DFT results

Compound & System & Method & Remark & Result \\
\hline
Al(CH$_{3}$)Br(ads) on Mo(111) & - & optB88-vdW//rev-vdW-DF2 & the same calculation in rev-vdW-DF2 missed its lab check & formation energy w.r.t. Al(s) + HBr(g) + CH$_{4}$(g) + H$_{2}$(g) -3.25 eV \\
CH$_{3}$C(C)C(CH)O(ads) on Ru(0001) & - & rev-vdW-DF2 & this method missed its lab check & formation energy referenced to gas-phase CH$_{4}$, H$_{2}$O and H$_{2}$ 4.47 eV \\
Rh(cyclo[CH2CHCHCHCHCH])(MeCp) adsorbed on Rh(111) & - & rev-vdW-DF2 & this method missed its lab check & ΔE$_{f}$ (vs. Rh(s), CH$_{4}$(g), H$_{2}$(g)) 9.87 eV \\
fluorine interstitial defect in amorphous In-Ga-Zn oxide of metal composition In:Ga:Zn = 2:1:1 & site where it relaxes to a fluoride ion in charge state -1, d(F–In) = 2.15, 2.24 Å, d(F–Zn) = 2.23 Å, E$_{F}$ = E$_{CBM}$, μ_F = ½E(F$_{2}$) & DD-PBE0 & a learned potential made the glass; not checked against measurements; one site in one model & defect formation energy E^f[X^q] for q = -1 -3.38 eV \\
Cp adsorbed on Ir(111) & - & RPBE//rev-vdW-DF2 & the same calculation in rev-vdW-DF2 missed its lab check & reaction energy of formation from gaseous CH$_{4}$ and gaseous H$_{2}$ 5.62 eV \\
PH/β-Mo$_{2}$N(001) (mixed Mo/N termination) & - & r²SCAN+rVV10//rev-vdW-DF2 & the same calculation in rev-vdW-DF2 missed its lab check; the program warned about an electronic state & reaction energy of formation from gaseous PH$_{3}$ and gaseous H$_{2}$ -2.53 eV \\
Ti(cyclo[CCHCHCHCH]) adsorbed on N/Ti-terminated TiN(100) & - & RPBE//rev-vdW-DF2 & the same calculation in rev-vdW-DF2 missed its lab check & ΔE$_{f}$ (vs. Ti(s), CH$_{4}$(g), H$_{2}$(g)) 7.27 eV \\
SiHF2 adsorbed on Si-terminated TaSi2(10-12) & - & r²SCAN+rVV10//rev-vdW-DF2 & the same calculation in rev-vdW-DF2 missed its lab check & formation energy referenced to gas-phase HF, SiH$_{4}$ and H$_{2}$ -3.33 eV \\